{"compound": "gas-phase dissociative ionization e⁻ + GaCl3(PMe3) → GaCl2(PMe3) + Cl⁺ + 2 e⁻", "method": "ωB97M-V//ωB97X-D3(BJ)", "remark": "not checked against measurements", "thermochemical threshold energy at 0 K [eV]": 17.47}
{"compound": "gaseous MoCl3(NH2)", "system": "name: amidotrichloromolybdenum", "method": "PBE0-D3(BJ)//ωB97X-D3(BJ)", "remark": "not checked against measurements", "vertical ionization energy [eV]": 8.29, "adiabatic ionization energy [eV]": 7.97, "vertical electron affinity [eV]": 1.41, "adiabatic electron affinity [eV]": 2.30, "anion vertical detachment energy [eV]": 3.25}
{"compound": "a-Si3N4 with 4.3 NH2/nm² and 4.3 NH/nm²", "system": "reaction Ru(tmm)(CO)3 → Ru(tmm)(CO)2* + CO (Ru(tmm)(CO)3 = tricarbonyl(trimethylenemethane)ruthenium) at a full inhibitor layer of HCOOH (bound by HCOOH + NH2* → CHO2* + NH3; 4.3 per nm²), less one molecule per cell,, 1.16 nm² cell", "method": "ωB97M-V//r²SCAN+rVV10", "remark": "not checked against measurements; its edge-sharing tetrahedra may be unusually reactive; one patch of a glass that a learned potential made; the separated products may be too high; the slab has a lower form", "reaction energy (from the separated reactants to the separated products) [eV]": 0.55}
{"compound": "Pt2Sn3", "space_group": "No. 194", "system": "r2SCAN structure", "method": "r²SCAN + Boltzmann transport with a constant mean free path", "remark": "this method missed its lab check; the bands' parts of the mean Hall coefficient nearly cancel, so unequal scattering could change even its sign; so anisotropic that a polycrystal's value can lie far from the mean", "ordinary weak-field Hall coefficient at 295 K (negative if electron-like) (field along a) [×10⁻¹⁰ m³/C]": 0.024, "ordinary weak-field Hall coefficient at 295 K (negative if electron-like) (field along c) [×10⁻¹⁰ m³/C]": 0.623, "ordinary weak-field Hall coefficient at 295 K (negative if electron-like) (averaged over directions) [×10⁻¹⁰ m³/C]": 0.224}
{"compound": "Yb-doped polar orthorhombic Hf0.5Zr0.5O2 (Pca2₁) with Yb on 12.5% of cation sites and charge-compensating vacancies on 3.12% of O sites", "system": "stress-free, one quasi-random Hf14Zr14Yb4O62 cell", "method": "DFT-PBEsol", "remark": "not checked against measurements", "lattice constant a [Å]": 5.238, "lattice constant b [Å]": 5.065, "lattice constant c [Å]": 5.108}
{"compound": "HfF3 + Cl channel of gas-phase HfF3Cl dissociation", "method": "CCSD(T)//ωB97X-D3(BJ)", "remark": "not checked against measurements", "bond dissociation energy at 0 K [eV]": 5.29}
{"compound": "zinc-blende carborundum", "system": "Ca on the Si site", "method": "DFT-r2SCAN", "distance from the Ca atom to its nearest neighbour, C (charge +1) [Å]": 2.26, "displacement of the Ca atom from the lattice site (charge +1) [Å]": 0.01, "distance from the Ca atom to its nearest neighbour, C (charge 0) [Å]": 2.23, "displacement of the Ca atom from the lattice site (charge 0) [Å]": 0.17, "distance from the Ca atom to its nearest neighbour, C (charge -1) [Å]": 2.23, "displacement of the Ca atom from the lattice site (charge -1) [Å]": 0.16}
{"compound": "the reaction cyclo[C(CCH2)CCHCHCH]* → cyclo[C(CCH)CCHCHCH]* + H* on Al/Ni-terminated NiAl(110)", "method": "optB88-vdW//rev-vdW-DF2", "remark": "the same calculation in rev-vdW-DF2 missed its lab check", "activation barrier from the adsorbed reactant [eV]": 1.03}
{"compound": "the gas-phase ion-pair formation e⁻ + ZnS → Zn⁺ + S⁻ + e⁻", "method": "ωB97M-V//ωB97X-D3(BJ)", "remark": "not checked against measurements", "thermochemical threshold energy at 0 K [eV]": 8.64}
{"compound": "Σ17 (530)[001] symmetric tilt grain boundary in bcc Ta", "method": "DFT-r2SCAN", "shortest Ta-Ta distance [Å]": 2.61}
{"compound": "Σ19 (331)[1-10] symmetric tilt grain boundary in rock-salt HfN", "method": "DFT-r2SCAN", "shortest Hf-Hf distance [Å]": 2.92, "shortest Hf-N distance [Å]": 2.08, "shortest N-N distance [Å]": 3.01}
{"compound": "single ruthenium atom adsorbed on the silicon-terminated (210) face of RuSi in the CsCl structure", "system": "ideal cut, lowest-energy termination", "method": "RPBE + transition-state theory with r²SCAN vibrations", "remark": "the same calculation in r2SCAN missed its lab check on pure metals' adatoms; a lower path may exist; uses lower magnetic states in which it wasn't relaxed; this ideal face wouldn't be stable in equilibrium", "log10 of the defect's own diffusion coefficient in cm²/s at 300 °C (across [001])": -27.3, "log10 of the surface mass-transport diffusivity δD in cm³/s at 100 °C (across [001], stoichiometric crystal)": -61.2, "log10 of the surface mass-transport diffusivity δD in cm³/s at 300 °C (across [001], stoichiometric crystal)": -42.3, "log10 of the surface mass-transport diffusivity δD in cm³/s at 400 °C (across [001], stoichiometric crystal)": -37.0}
{"compound": "tetragonal barium metatitanate", "space_group": "No. 99", "system": "Rh on the Ti site", "method": "DFT-HSE06", "remark": "the perfect host is probably unstable at 0 K; a charge may not be stable", "zero phonon line (electron capture at charge 0) [eV]": 2.29, "relaxation energy (electron capture at charge 0) [eV]": 0.88, "mean phonon energy (electron capture at charge 0) [meV]": 78, "lower bound on the Huang Rhys factor (electron capture at charge 0)": 11.2, "classical barrier to nonradiative capture (electron capture at charge 0) [eV]": 0.57, "emission peak if radiative (electron capture at charge 0) [eV]": 1.42}
{"compound": "gas-phase reaction MoCl5(OEt) → MoCl5 + OEt", "method": "CCSD(T)//PBE0-D3(BJ)", "remark": "not checked against measurements", "bond dissociation enthalpy at 298 K [kJ/mol]": 200.9}
{"compound": "gas-phase reaction TeMe(tBu) → TeMe + tBu", "method": "PBE0-D3(BJ)", "Te-C distance to the leaving ligand in the reactant [Å]": 2.185, "total Wiberg-Mayer bond order to the leaving ligand": 0.91, "relaxed force constant of the bond that breaks [N/m]": 177, "Bader charge on the leaving ligand in the reactant [e]": -0.15, "electronic dissociation energy to unrelaxed fragments [kJ/mol]": 251}
{"compound": "gas-phase dissociative ionization e⁻ + InMe(NMe2)2 → In(NMe2)2⁺ + CH3 + 2 e⁻", "method": "B2GP-PLYP-D3(BJ)//ωB97X-D3(BJ)", "remark": "not checked against measurements; a ground state's spin is unsure", "thermochemical threshold energy at 0 K [eV]": 8.92}